Calculated properties

Formula & Symmetry & System & Theory & Calculated E$_{gap}$ [eV] & experimental value \\
\hline
Bi2SO6 & C2/c & (001) surface, 3.9 Å film & HSE06 hybrid DFT & 5.06 & - \\
Sc$_{2}$PtPdGa$_{4}$ & - & (010)-oriented film, ≈8-Å-thick layer with the outermost Ga substituted by Sn, indices in the ordered crystal's lattice basis & vdW-DF-C09 & 0.00 & - \\
InGa$_{4}$P$_{2}$As$_{3}$ & No. 119 & - & DFT (PBEsol) & 0.59 & - \\
Sr2PbGe2 & Cmmm & (100) surface, 8.1 Å film & rev-vdW-DF2 & 0.00 & - \\
NaMg2InSe4 & I-42m & (100) surface, 6.2 Å film & HISS & 2.61 & - \\
In$_{2}$S$_{3}$ & No. 11 & (0 1 0) facet, 13.6 Å thick film & HISS & 2.78 & bulk In2S3 (β, I41/amd): band gap = 2.0 eV \\
Sc$_{2}$HfP$_{2}$ & No. 127 & - & HSE06 hybrid DFT & 0.00 & - \\
CsRbAg$_{6}$TeS$_{3}$ & No. 8 & - & HSE06 hybrid DFT & 2.82 & - \\
Zr$_{5}$ZnPb$_{3}$ & No. 193 & - & HSE06 hybrid DFT & 0.00 & - \\
Mg$_{6}$ZnAl & No. 65 & - & HSE06 hybrid DFT & 0.00 & - \\
CrNi2 & I4/mmm & (001) surface, 10.7 Å film & HSE06 hybrid DFT & 0.00 & - \\
WRu$_{3}$ & No. 139 & (1 0 0) facet, 9.5 Å thick film & HSE06 hybrid DFT & 0.00 & - \\
ScLaSe$_{3}$ & No. 11 & - & revM11 & 6.35 & - \\
MgRh$_{2}$Si & No. 63 & (0 0 1) facet, 14.0 Å thick film & HISS & 0.00 & - \\
Fe$_{2}$GaB$_{2}$ & No. 65 & - & PBEsol+DMFT & 0.00 & - \\
CsAuS & Cmcm & - & HISS & 3.06 & - \\
Hg$_{3}$Zn$_{2}$Te$_{5}$ & No. 5 & (1 0 0) facet, 15.0 Å thick film & HISS & 1.88 & - \\
Sc$_{3}$As$_{2}$S & No. 71 & - & HSE06 hybrid DFT & 0.00 & - \\
PdNiIn$_{2}$Bi & No. 156 & - & HSE06 hybrid DFT & 0.00 & - \\
Pt$_{2}$NiGe$_{4}$ & No. 166 & - & r2SCAN meta-GGA & 0.00 & - \\
Ba2Al & C2/m & (110) surface, 8.8 Å film & HSE06 hybrid DFT & 0.00 & - \\
Au5Ag2 & C2/c & (001) surface, 14.9 Å film & HSE06 hybrid DFT & 0.00 & - \\
VIr$_{3}$ & No. 221 & (3 1 1) facet, 3.4 Å thick film & r2SCAN meta-GGA & 0.00 & - \\
Mg$_{2}$La$_{2}$ZnCdIn$_{2}$ & No. 115 & - & r2SCAN meta-GGA & 0.00 & - \\